Simulation summary

Formula; Case; Functional; Remark; Mean size of the quadrupole coupling C_Q of ⁷¹Ga (over all) [MHz]
amorphous oxide with a metal composition of In:Ga:Zn = 1:1:4; 12 Ga atoms, pristine, quenched model 5; LAK on r2SCAN geometries; "such values missed their lab check; a learned potential made the glass"; 12.0